DFT results

[r2SCAN+rVV10] Ca2AuBi (P4/mmm): principal component of the electric field gradient at the gold site = -12.3 ×10²¹ V/m², asymmetry parameter η of the Au EFG tensor = 0.00
[r2SCAN + SOC] lisiguangite (BiCuPtS3), conduction electrons (remark: The undoped crystal's own electrons and holes change the coefficient by 10 μV/K or more up to 10¹⁹ per cm³ at 600 K and up to 10²⁰ at 900 K, and the second set's often at heavier doping and lower temperature too. Those values hang on the gap, and on giving electrons and holes the same relaxation time. r2SCAN usually makes a gap too narrow): peak thermoelectric power factor per relaxation time at 300 K = 6.9 ×10¹⁰ W/(m K² s), peak thermoelectric power factor per relaxation time at 600 K = 16 ×10¹⁰ W/(m K² s), peak thermoelectric power factor per relaxation time at 900 K = 22 ×10¹⁰ W/(m K² s)
[r2SCAN with HSE06 band edges] Pb2ZrTiO6 (P4mm), Nb on Zr's site, in the growth that favours it most (remark: further charges may be stable): formation energy for EF in the middle of the band gap = -0.43 eV
[r2SCAN + SOC] FeCu6Zn5 (Cmmm): μ_orb of Fe (spins ∥ b) = 0.054 Bohr magnetons, Fe orbital moment for magnetization along the c axis = 0.055 Bohr magnetons
[DFT-HSE06] zinc-blende GaAs (F-43m), Si_As-Zn_Ga pair: association energy (energy cost of separating the pair) for Fermi level at the valence band maximum = 0.13 eV, association energy (energy cost of separating the pair) for Fermi level in the middle of the gap = -0.60 eV, association energy (energy cost of separating the pair) for Fermi level at the conduction band minimum = -0.60 eV, association energy (energy cost of separating the pair) for neutral pair from neutral constituents = 0.13 eV
[DFT-r2SCAN] ordered Cd0.2Zn0.8Se (I-4m2): rms atomic displacement of cadmium per Cartesian direction at 298 K = 0.132 Å, rms atomic displacement of zinc per Cartesian direction at 298 K = 0.118 Å, rms atomic displacement of selenium per Cartesian direction at 298 K = 0.104 Å
[DFT-r2SCAN] CoRh2Pt5 (Fmmm): asymmetry parameter η of the Rh EFG tensor = 0.98
[r2SCAN + SOC] Co2NiAl3 (P4/mmm): orbital magnetic moment of cobalt with spins along the a axis = 0.027 Bohr magnetons, Co orbital moment for magnetization along the c axis = 0.027 Bohr magnetons
[r2SCAN + SOC] MgMn2Au8 (C2/m): μ_orb of Mn (spins ∥ b) = -0.003 Bohr magnetons, Mn orbital moment for magnetization along [1 0 −4] = -0.006 Bohr magnetons
[r2SCAN with HSE06 band edges] La3InO6 (Cmc2_1), Mg_In center, defect formation energy minimized over growth conditions: formation energy for EF in the middle of the band gap = 0.33 eV
[r2SCAN+U] SrEuH2Br2 (P4mm): θCW = -7.7 K
[DFT-r2SCAN] Rb2BiMoO4(PO4) (Ibca), evaluated at temperature T = 300 K: 90% thermal conductivity accumulation frequency = 784 cm^-1
[DFT-r2SCAN] MgAu2Zn4 (R-3m): Au quadrupolar coupling magnitude = 125 MHz, highest ν_NQR(Au) = 62.6 MHz
[HSE06 + SOC] anorthite (CaAl2Si2O8) (P-1), holes (remark: The holes are so heavy that they may hop rather than move in bands, which the calculation assumes): peak thermoelectric power factor per relaxation time at 300 K = 5.2 ×10¹⁰ W/(m K² s)
[HSE06 + SOC] Sb4Se3S3 (Pmc21): undoped c-axis Seebeck coefficient at 900 K = 22 μV K⁻¹
[DFT-r2SCAN] amorphous Al0.8Sc0.2O1.5 on GaAs (remark: a learned potential made the glass; this method failed its lab check): gate dielectric density = 3.161 g/cm^3, ion-clamped dielectric constant of the insulator = 3.013